- Ru(0001) with adsorbed CH2CCH2: detailed balance with unit sticking on rev-vdW-DF2 (remark: this method missed its lab check on binding energies) log10 of the desorption rate constant in s⁻¹ (200 °C) -9.7, log10 of the desorption rate constant in s⁻¹ (300 °C) -5.0, log10 of the desorption rate constant in s⁻¹ (400 °C) -1.7
- amorphous multicomponent oxide with In, Ga and Zn cations in a mole ratio of 2:2:1, O atom (bonded to 1 In, 1 Ga and 1 Zn; 3.71 Å from the defect) at interstitial H (charge -1; as H on metal; nearest metals Zn at 1.6 Å, In at 2.1 Å, Ga at 2.7 Å, In at 2.8 Å and In at 3.3 Å): HSE06 on r2SCAN geometries (remark: such values missed their lab check; a learned potential made the glass; usually not the lowest form at this charge; includes a lasting rearrangement of the glass) quadrupole coupling C_Q of ¹⁷O 6.37 MHz
- boron phosphide (BP) in F-43m, vacancy Frank partial, partial with b = 1/3⟨111⟩ bounding a (111) stacking fault, ξ ∥ ⟨110⟩, lowest-energy core of those found, dipole supercell with cores 13 Å apart: DFT-r2SCAN (remark: not checked against measurements) prelogarithmic elastic factor 0.687 eV/Å, excess volume per unit length (mean of the B and P cores) 3.1 Å³/Å
- freestanding (110)-oriented film of rocksalt GaN (Fm-3m, 10 cation layers thick), zero adsorbate coverage: r2SCAN+rVV10 (remark: this method missed its lab check; it may have no barrier to the lower form; only metastable) change from the bulk in the spacing between cation layers 1 and 2 (counted from the surface, mean of both faces) -13.2 %, change from the bulk in the spacing between cation layers 2 and 3 (counted from the surface, mean of both faces) 10.0 %, change from the bulk in the spacing between cation layers 3 and 4 (counted from the surface, mean of both faces) -4.5 %, change from the bulk in the spacing between cation layers 4 and 5 (counted from the surface, mean of both faces) 3.0 %, change from the bulk in the spacing between cation layers 5 and 6 (counted from the surface, mean of both faces) -2.4 %
- bare molybdenum(110), reaction MoOF4 → MoOF3* + F*, simulation cell cross-section 1.12 nm²: RPBE//r2SCAN+rVV10 (remark: not checked against measurements) reaction energy (from the separated reactants to the adsorbed products, with the surface annealed) -2.79 eV
- glassy InGaZnO4, Ga atom (bonded to 4 O; 3.37 Å from the defect) (the lower in coupling of 2 such) at interstitial H (charge -1; as a hydroxyl; nearest metals Ga at 2.5 Å, Ga at 2.5 Å, Zn at 2.6 Å, Zn at 3.0 Å and In at 3.3 Å): HSE06 on r2SCAN geometries (remark: such values missed their lab check; a learned potential made the glass; it may ionize in a larger cell; metals trap two of the electrons, and in HSE06 such forms are almost never as stable as charge +1; includes a lasting rearrangement of the glass) quadrupole coupling C_Q of ⁷¹Ga -23.1 MHz
- amorphous SiO2 with 4.1 OH per nm², CF3C2H4SH adsorbed, 1.45 nm² cell, gas at 10 Pa: transition-state theory on HSE06-D3(BJ)//r2SCAN+rVV10 (remark: not checked against measurements; one patch of a glass that a learned potential made; the slab has a lower form) log10 of the equilibrium fractional coverage by the intact molecule, ignoring reactions (250 °C) -6.8
- α-germanium, As_i center, net charge -1 e: DFT-r2SCAN (remark: rough, as an atom is too loosely held to be harmonic) on-site force constant of As (softest direction) 6.4 eV/Å², on-site force constant of As (intermediate direction) 9.9 eV/Å², on-site force constant of As (stiffest direction) 16.3 eV/Å²
- TiSi2 in Fddd, free-standing 0.62 nm thick (010) film, with a the shortest axis and c the longest, 9 atomic layers, both faces Si-terminated and cut 0.72 Å above the next Ti layer: RPBE on rescaled r2SCAN geometries (remark: not checked against measurements) excess energy over the bulk crystal (0 K) 0.474 eV/atom, excess energy per nominal surface area (0 K) 1.64 J/m²
- clean α-Al2O3(0001) surface, surface Al atom (bonded to 3 O, and to Cl of the adsorbate; 0.3 Å above the adsorbate-free surface's top heavy atom) beside reacted SiMeCl3 (split into CH3Cl2Si (on Al and O) and Cl (on Al)), θ = 0.73 nm⁻²: HSE06 ΔSCF on r2SCAN+rVV10 geometries (remark: its lab check passed, but had no case like this; other products may be lower) core-level Al 2p3/2 binding-energy shift (relative to the substrate's own line) 0.23 eV
- chlorine-passivated Si0.5Ge0.5(100)-2×1 surface with a single Cl bonded to every dimer atom, etch step (*Ge)2SiCl2 + HCl(g) → (*Ge)SiCl3 + *GeH (HCl breaking the Si-Ge back bond; once the site has reacted with 1 HCl), central Si with r(Si–Cl) = 2.05, 2.07 Å and r(Si–Ge) = 2.40, 2.41 Å before reaction, scissile bond 2.41 Å, A_cell = 1.22 nm²: r2SCAN+rVV10 (remark: not checked against measurements; includes the strain of a crowded layer; one random arrangement of the alloy) adsorption energy before reaction (negative if bound) -0.18 eV, reaction energy (from the separated reactants to the product, at the best site found) -0.59 eV
- bare β-Si3N4(0001), C atom (bonded to O, and to N and Si of the surface) of intact adsorbed CO, coverage 0.67 per nm²: r2SCAN ΔSCF on r2SCAN+rVV10 geometries (remark: not checked against measurements; the surface is metastable, as it has a lower form; less sure, as electrons probably drifted into a level that the hole pulls down) core-level C 1s binding-energy shift (relative to C bonded to O in gaseous CO) -3.46 eV, final-state (screening) part of the C 1s shift (relative to C bonded to O in gaseous CO) -5.24 eV
- amorphous multicomponent oxide with In, Ga and Zn cations in a mole ratio of 5:1:6, O atom (bonded to 3 In and 1 Zn at 2.12 to 2.19 Å), defect-free, melt-quenched sample 2: r2SCAN with semicore states (remark: such values missed their lab check; a learned potential made the glass; the sign means little, as η is near 1) quadrupole coupling C_Q of ¹⁷O -3.43 MHz
- borophosphosilicate glass with three B and two P to 14 Si (modelled as Si28B6P4O75), reaction Si-O + HF → Si-F + H-O of one molecule with one Si-O bond, at one 1.63 Å bond picked for a low transition state, with the attacked Si bonded to 4 O, and the leaving O to 2 Si at an angle of 126° to the bond: PBE0-D3(BJ) on r2SCAN+rVV10 geometries (remark: the glass is a bond-switching model; the highest of 2 saddles) calculated gap of the cell at Γ (at the transition state) 7.83 eV
- fluorinated monoclinic HfO2(001), with 7.6 bridging F per nm², recoil ejection of O from the surface, primary knock-on atom O, 0.21 Å deeper than the outermost atom, 2 O–Hf bonds to the slab, directed along the normal toward vacuum, 1.06 nm² cell, 0 K: r2SCAN molecular dynamics (remark: not checked against measurements; from the kinematics of one elastic head-on hit from behind, so not a sputtering threshold) minimum He ion energy to give the threshold recoil 16.2 eV, minimum Ne ion energy to give the threshold recoil 10.5 eV, minimum Ar ion energy to give the threshold recoil 12.7 eV, minimum Kr ion energy to give the threshold recoil 19.3 eV, minimum Xe ion energy to give the threshold recoil 26.8 eV, minimum electron energy to give the threshold recoil 70.7 keV
- bare Cu(100), inhibitor layer of (dimethylamino)trimethylsilane (bound by SiMe3(NMe2) → SiC5H14N* + ½ H2), 1.01 nm² cell, 1.0 molecules per nm²: r2SCAN+rVV10 mean length of the C-Cu bonds to the surface 2.13 Å, mean length of the N-Cu bonds to the surface 2.16 Å, mean Bader charge of a molecule's largest adsorbed fragment -0.37 e, change in the cell's dipole moment from the uninhibited surface (positive if its positive end points outward) 0.61 e Å